First-principles data

| formula | space group | method | remark | result | expt. |
|---|---|---|---|---|---|
| SrPtGa2Si | #107 | r²SCAN | - | volumetric mass density 7.556 g/cc; average nearest-neighbor distance ⟨dNN⟩ 2.611 Å; a-axis lattice constant 4.324 Å; unit cell dimension c 10.58 Å; mean distance between the gallium site and the 8 closest atoms 2.833 Å | - |
| TaV3 | #225 | r²SCAN | - | volumetric mass density 9.543 g/cc; average nearest-neighbor distance ⟨dNN⟩ 2.662 Å; a-axis lattice constant 6.147 Å; mean distance between the tantalum site and the 8 closest atoms 2.662 Å | - |
| Hf2RuNi | #123 | PBEsol | - | volumetric mass density 13.36 g/cc; average nearest-neighbor distance ⟨dNN⟩ 2.745 Å; a-axis lattice constant 3.172 Å; unit cell dimension c 6.382 Å; mean distance between the nickel site and the 8 closest atoms 2.737 Å | - |
| MnPt7 | #225 | r²SCAN | not the ground state | volumetric mass density 19.40 g/cc; average nearest-neighbor distance ⟨dNN⟩ 2.780 Å; a-axis lattice constant 7.864 Å; mean distance between the platinum site and the 12 closest atoms 2.780 Å | - |
| MoSe2 | P42/mnm | r²SCAN | - | volumetric mass density 6.552 g/cc; average nearest-neighbor distance ⟨dNN⟩ 2.502 Å; a-axis lattice constant 6.159 Å; unit cell dimension c 3.392 Å; mean distance between the selenium site and the 3 closest atoms 2.509 Å | MoSe2 (P63/mmc): density = 6.9 g/cm³ |
| Sr2PoS | #123 | r²SCAN | - | volumetric mass density 5.037 g/cc; average nearest-neighbor distance ⟨dNN⟩ 3.249 Å; mean separation ⟨d⟩ between polonium and its 6 closest neighbors 3.249 Å; mean separation ⟨d⟩ between sulfur and its 6 closest neighbors 3.249 Å | - |
| RbNaSb2S4 | C2 | r²SCAN | - | volumetric mass density 3.404 g/cc; average nearest-neighbor distance ⟨dNN⟩ 2.620 Å; a-axis lattice constant 8.864 Å; lattice parameter b 9.099 Å; unit cell dimension c 6.910 Å; conventional unit cell angle β 122.8 degrees | - |
| SnPt2S2Te2Se2 | #8 | r2SCAN+D3(BJ) | - | volumetric mass density 7.636 g/cc; average nearest-neighbor distance ⟨dNN⟩ 2.511 Å; a-axis lattice constant 13.23 Å; lattice parameter b 3.811 Å; unit cell dimension c 8.682 Å; conventional unit cell angle β 101.7 degrees | - |